compound	space group	method	remark	result
U2Mo3Si4	P2_1/c	r2SCAN	-	density of states at the Fermi level 0.64 per eV per atom
Pu3Br3Cl4	I-43d	r2SCAN+rVV10	-	total magnetic moment per atom 1.70 μB/atom
NaLiNi2F6	R3	r2SCAN+U	-	E_f -2.61 eV/atom
CaPtIn3	I4mm	r2SCAN	-	CIELAB lightness 80; a* coordinate in CIELAB color space -3; CIELAB yellow-blue coordinate b* 2; CIELAB chroma 4
InGa2UBr8	P2/m	r2SCAN+rVV10	-	E above hull 126 meV/atom; cohesive energy (E_coh) 3.23 eV/atom; density 4.71 g/cm^3; formation energy per atom including spin-orbit coupling -1.004 eV/atom
Cu2Pd3O8	C2/m	r2SCAN+U	-	zz component of the Cu electric-field-gradient tensor in its principal axis system -22.5 ×10²¹ V/m²; η of the EFG at Cu 0.06; Cu NQCC (absolute value) 120 MHz; highest zero-field quadrupole resonance frequency of the Cu nuclei 59.9 MHz
YRh3C	Pm-3m	r2SCAN	metallic, and in good metals electrons carry most of the heat	electronic part of the thermal conductivity at 300 K derived from the electrical resistivity via the W–F law 29 W/m-K; Pugh's ratio B/G 2.59; speed of sound (longitudinal) 5.82 km/s; shear-wave speed cs 2.94 km/s; average sound velocity 3.30 km/s; Debye temperature θD 404 K; minimum lattice thermal conductivity κ_min 1.1 W/m-K
ZrTcSb	I4/mmm	r2SCAN	-	interband ε2 at 0.5 eV 39; interband ε2 at 0.75 eV 26; interband ε2 at 1 eV 17; interband ε2 at 1.25 eV 12; interband ε2 at 1.5 eV 11; interband ε2 at 2 eV 18
olivine-type Ca2SnS4	-	r2SCAN+rVV10 shifted to the HSE06 gap	-	direct optical absorption onset E_onset at 1 μm⁻¹ 3.50 eV; theoretical excess of the optical onset over the energy gap 0.05 eV; direct optical absorption onset E_onset at 10 μm⁻¹ 4.00 eV; direct-transition absorption coefficient α(589 nm) 0.00 per μm; theoretical maximum power conversion efficiency of a 0.5 μm thick solar cell from direct absorption 1.3 %
NbCrFe	Amm2	r2SCAN	-	volume per atom 13.7 Å3/atom
Ag6OsF12	R-3	r2SCAN	-	me* along c 26 m_e
Tl3TaS4	I-43m	r2SCAN+rVV10	-	electron DOS mass mde 5.1 m_e; effective density of states for electrons at T = 300 K 2.9e+20 cm^-3; ΔE to next CB 0.00 eV; valence-band hole effective mass 1.1 m_e; density of states effective mass of holes 4.2 m_e; effective valence band density of states (300 K) 2.2e+20 cm^-3
ScCuAg	P4/nmm	r2SCAN	-	E_f -0.25 eV/atom
Sc4AsP2Se	P2/m	r2SCAN	-	shear modulus μ 67.8 GPa; Young modulus 165 GPa; Poisson ratio 0.22; density 4.20 g/cm^3; B 97.1 GPa; A^U 0.31
LaCe3Y2N6	C2/m	r2SCAN	-	Ce 4f orbital occupancy per atom 1.0; Ce 4f-band center vs. EF (occupied states) -1.08 eV; Y 4d orbital occupancy per atom 1.4; Y 4d-band center vs. EF (occupied states) -2.81 eV; N 2p orbital occupancy per atom 4.0; N 2p-band center vs. EF (occupied states) -2.84 eV
CaYTeSe	R3m	r2SCAN+rVV10	-	shear modulus μ 37.5 GPa; Young modulus 93.3 GPa; Poisson ratio 0.24; density 5.13 g/cm^3; B 60.5 GPa; A^U 1.2
Ca2Pd9Ga3	C2/c	r2SCAN	-	calcium 3d density of states at the Fermi energy per eV per calcium atom 0.21; palladium 4d density of states at the Fermi energy per eV per palladium atom 0.25; gallium 4s density of states at the Fermi energy per eV per gallium atom 0.075; gallium 4p density of states at the Fermi energy per eV per gallium atom 0.46
Y3Mg2Cu7	R-3m	r2SCAN	-	zz component of the Mg electric-field-gradient tensor in its principal axis system -0.62 ×10²¹ V/m²; η of the EFG at Mg 0.00; Mg NQCC (absolute value) 2.96 MHz; highest zero-field quadrupole resonance frequency of the Mg nuclei 0.889 MHz
cubic GeSe	-	r2SCAN	-	average Bader charge of Ge 0.72 e; average Bader charge of Se -0.72 e
Fe15O16	P1	r2SCAN+U	-	elastic modulus c44 59.6 GPa; elastic modulus c55 58.3 GPa; elastic modulus c66 47.7 GPa; elastic modulus c14 -4.3 GPa; elastic modulus c15 -2.0 GPa; elastic modulus c16 -7.2 GPa
CaRh4In6	I-42m	r2SCAN	-	interband ε2 at 3 eV 9.7; interband ε2 at 5 eV 6.6
Y2W2C3	C2/m	r2SCAN	-	interband ε2 at 3 eV 9.5; interband ε2 at 5 eV 9.0
SnV(PO4)2	P21/m	r2SCAN+U	-	ΔE to next VB (same spin) 0.00 eV
Ag2UO2(PO4)2	C2/m	r2SCAN	-	P 3p orbital occupancy per atom 1.0; DOS-weighted average of E − E_VBM over occupied P 3p states -5.52 eV; O 2p orbital occupancy per atom 4.8; DOS-weighted average of E − E_VBM over occupied O 2p states -3.30 eV